Simulation summary

1. Ag₄Al in I4/m: DFT-r2SCAN density of states within about 0.4 eV of the Fermi energy 0.263 states/eV per atom, highest Γ-point phonon frequency of the simulation cell 240.9 cm^-1
2. In₂AlGaN₃As in Cm: rSCAN density of states within about 0.4 eV of the Fermi energy 0.116 states/eV per atom